{"formula": "Cs4Mg2SnSi", "sg": "Amm2", "xc": "HSE06", "density [g/cm³]": 3.320, "mean distance to the nearest neighbour [Å]": 3.317, "lattice constant a [Å]": 6.853, "lattice constant b [Å]": 11.99, "lattice constant c [Å]": 8.854, "mean distance from Si to its 2 nearest neighbours [Å]": 2.572}
{"formula": "FeCo4Pd5", "sg": "Pmmm", "xc": "PBEsol", "density [g/cm³]": 10.70, "mean distance to the nearest neighbour [Å]": 2.612, "lattice constant a [Å]": 2.632, "lattice constant b [Å]": 3.686, "lattice constant c [Å]": 13.17, "mean distance from Pd to its 12 nearest neighbours [Å]": 2.624}
{"formula": "V2MnMo", "sg": "P4/mmm", "xc": "r²SCAN", "density [g/cm³]": 8.029, "mean distance to the nearest neighbour [Å]": 2.570, "mean distance from Mo to its 8 nearest neighbours [Å]": 2.570, "mean distance from Mn to its 8 nearest neighbours [Å]": 2.570}
{"formula": "MoRu3Ge4", "sg": "R3", "xc": "r²SCAN", "density [g/cm³]": 9.831, "mean distance to the nearest neighbour [Å]": 2.452, "lattice constant a [Å]": 6.910, "lattice constant c [Å]": 8.451, "mean distance from Ru to its 13 nearest neighbours [Å]": 2.794, "mean distance from Mo to its 13 nearest neighbours [Å]": 2.794}
{"formula": "Nb4Ru8Li3In", "sg": "Pm-3m", "xc": "r²SCAN", "density [g/cm³]": 9.350, "mean distance to the nearest neighbour [Å]": 2.640, "lattice constant a [Å]": 6.159, "mean distance from Li to its 8 nearest neighbours [Å]": 2.650, "mean distance from In to its 8 nearest neighbours [Å]": 2.721}
{"formula": "TaVMn2Co4", "sg": "P4/mmm", "xc": "r²SCAN", "density [g/cm³]": 9.571, "mean distance to the nearest neighbour [Å]": 2.519, "mean distance from Ta to its 8 nearest neighbours [Å]": 2.564, "mean distance from V to its 8 nearest neighbours [Å]": 2.504}
{"formula": "Hf3Ir3Co3Al2In", "sg": "Imm2", "xc": "r²SCAN", "density [g/cm³]": 13.18, "mean distance to the nearest neighbour [Å]": 2.663, "lattice constant a [Å]": 4.420, "lattice constant b [Å]": 13.26, "lattice constant c [Å]": 6.270, "mean distance from Al to its 8 nearest neighbours [Å]": 2.680}
{"formula": "BaSr3Pd4Te4", "sg": "C2", "xc": "HSE06", "density [g/cm³]": 6.654, "mean distance to the nearest neighbour [Å]": 2.918, "lattice constant a [Å]": 6.405, "lattice constant b [Å]": 16.26, "lattice constant c [Å]": 6.403, "β of the conventional cell [°]": 90.31}
{"formula": "Ta3VS10", "sg": "Pm", "xc": "HSE06+D3", "density [g/cm³]": 3.863, "mean distance to the nearest neighbour [Å]": 2.206, "lattice constant a [Å]": 6.164, "lattice constant b [Å]": 4.479, "lattice constant c [Å]": 14.24, "β of the conventional cell [°]": 90.26}
{"formula": "YLuCl6", "sg": "Fm-3m", "xc": "r²SCAN", "density [g/cm³]": 2.798, "mean distance to the nearest neighbour [Å]": 2.587, "lattice constant a [Å]": 10.42, "mean distance from Cl to its 2 nearest neighbours [Å]": 2.605}
{"formula": "ZrTaCo3Ni", "sg": "R3m", "xc": "PBEsol", "density [g/cm³]": 11.05, "mean distance to the nearest neighbour [Å]": 2.505, "lattice constant a [Å]": 4.773, "lattice constant c [Å]": 11.60, "mean distance from Co to its 6 nearest neighbours [Å]": 2.382, "mean distance from Ni to its 6 nearest neighbours [Å]": 2.374}
{"formula": "SrCaAs2P4", "sg": "P1", "xc": "HSE06", "density [g/cm³]": 3.699, "mean distance to the nearest neighbour [Å]": 2.419, "lattice constant a [Å]": 4.537, "lattice constant b [Å]": 6.728, "lattice constant c [Å]": 6.950, "mean distance from Ca to its 9 nearest neighbours [Å]": 3.196}
{"formula": "MgZnPbSnTe4", "sg": "P2/m", "xc": "PBEsol", "density [g/cm³]": 6.830, "mean distance to the nearest neighbour [Å]": 2.966, "lattice constant a [Å]": 7.455, "lattice constant b [Å]": 4.280, "lattice constant c [Å]": 7.479, "β of the conventional cell [°]": 109.4}
{"formula": "ScPd4ZnInGa", "sg": "Immm", "xc": "r²SCAN", "density [g/cm³]": 9.378, "mean distance to the nearest neighbour [Å]": 2.704, "lattice constant a [Å]": 6.272, "lattice constant b [Å]": 6.372, "lattice constant c [Å]": 12.77, "mean distance from Ga to its 8 nearest neighbours [Å]": 2.670}
{"formula": "Pb4Sn2Te5Se", "sg": "C2/m", "xc": "HSE06", "density [g/cm³]": 7.516, "mean distance to the nearest neighbour [Å]": 3.157, "lattice constant a [Å]": 23.53, "lattice constant b [Å]": 4.532, "lattice constant c [Å]": 7.838, "β of the conventional cell [°]": 109.5}
{"formula": "Cs4Mg2Cd2SbAs3", "sg": "Fmm2", "xc": "r²SCAN", "density [g/cm³]": 4.845, "mean distance to the nearest neighbour [Å]": 3.085, "lattice constant a [Å]": 9.422, "lattice constant b [Å]": 9.460, "lattice constant c [Å]": 17.71, "mean distance from As to its 4 nearest neighbours [Å]": 2.787}